crystal & space group & system & functional & remark & result \\
\hline
LaHS & P6$_3$/mmc & - & r2SCAN & - & volume 18.2 Å³ per atom \\
orthorhombic Ga$_2$Se$_3$ (110) & - & - & r²SCAN+rVV10 & - & surface energy 0.50 J/m² \\
Mg2AlTaO6 & R3 & temperature: 300 & HSE06 & - & lattice thermal conductivity in its best direction at 300 K by the Boltzmann equation in HSE06 7.96 W/(m K); mean lattice thermal conductivity with one isotope of each element at 300 K by the Boltzmann equation in HSE06 7.65 W/(m K); share of the heat-carrying phonons' scattering that is by four-phonon collisions at 300 K by the Boltzmann equation in HSE06 3.6 %; free path beyond which half of the heat is carried at 300 K by the Boltzmann equation in HSE06 66.3 nm; lattice thermal conductivity along a at 300 K by the Boltzmann equation in HSE06 7.96 W/(m K); lattice thermal conductivity along b at 300 K by the Boltzmann equation in HSE06 7.96 W/(m K) \\
MnP-type IrSi & - & - & r2SCAN & - & bulk modulus 227 GPa \\
In$_2$GaO$_4$ & Fd$\bar{3}$m & - & r²SCAN+rVV10, from the optical spectrum & - & plasma energy of the free electrons 3.60 eV \\
Y4ZrRu2N & C2/c & (11-1) surface & r2SCAN & - & surface energy 1.43 J/m² \\
Na$_6$SrCaFe$_4$(PO$_4$)$_6$ & R$\bar{3}$ & - & r²SCAN+U & - & lowest optical vibration 51 cm⁻¹ \\
AlGeO$_3$ & P$\bar{3}$ & - & HSE06 & - & calculated least direct gap 4.61 eV; density 4.28 g/cm³; energy above competing phases 83 meV/atom \\
BaIn$_2$Se$_4$ (011) & Fddd & - & r2SCAN & - & surface energy 0.35 J/m² \\
Cs$_2$OTe$_2$ & Cc & - & r²SCAN+rVV10 & - & volume 38.2 Å³ per atom \\
WSiO$_5$ & Cc & - & r²SCAN+U & - & calculated least direct gap 3.19 eV; calculated band gap with spin-orbit coupling 3.04 eV \\
Cu$_2$BeSiS$_4$ & Pmn2$_1$ & - & r2SCAN & - & volume 16.6 Å³ per atom \\
Ca$_4$(O$_2$)F$_6$ & P6$_3$/mmc & - & r²SCAN+rVV10 & - & volume 13.4 Å³ per atom \\
CaPb$_4$Te$_5$ & I4/m & - & DD-RSH-CAM with spin-orbit coupling & - & calculated band gap 0.83 eV \\
GeSi$_7$ & P$\bar{4}$3m & - & r2SCAN & - & density 2.73 g/cm³; energy above competing phases 4 meV/atom; cohesive energy 4.57 eV/atom \\
K$_3$Li$_2$AlGe$_2$S$_8$ & P1 & - & HSE06 & - & calculated band gap 4.14 eV \\
Hf$_2$Zr$_2$CuAu (102) & P4/mmm & - & r2SCAN & - & surface energy 1.90 J/m² \\
RhVO$_4$ & Pnc2 & - & r²SCAN+U & - & formation energy -1.77 eV per atom \\
Cr$_3$SiB$_4$ & Pmmm & - & r2SCAN & - & largest atomic moment 1.62 μB; magnetisation 0.00 T; size of the spin polarisation at Fermi level 0.00 %; lead of parallel spins over the best other order -45 meV per magnetic atom \\
NaSbSe2 & Fd-3m & - & r²SCAN+rVV10 & - & bulk modulus 44 GPa \\
Ag$_2$Ga$_2$Te$_3$Se & C2 & - & AMSET without the carriers' screening of phonons (r²SCAN's bands fitted to HSE06's, with spin-orbit coupling) & - & Seebeck coefficient with 10¹⁹ electrons per cm³ at 600 K by AMSET -133 μV/K; rate at which polar phonons scatter electrons in the pure crystal at 600 K 29.7 per ps \\
LaGaGeO5 & Pbam & wavelength: 193, thickness: 1200, diameter: 40, bias: 3, gap: HSE06, bands: semilocal & AMSET (on r²SCAN's bands) & - & mobility of electrons in the photodiode 118.9 cm²/(V s); mobility of holes in the photodiode 4.7 cm²/(V s) \\
MoB$_2$S$_4$ & P3m1 & - & the Wannier-Mott model (on r²SCAN's masses and permittivity) & by the Wannier-Mott model & calculated binding energy of the exciton that the optical gap counts 0.11 eV \\
SrSe3 & P-421m & - & r²SCAN+rVV10 & - & volume 25.6 Å³ per atom \\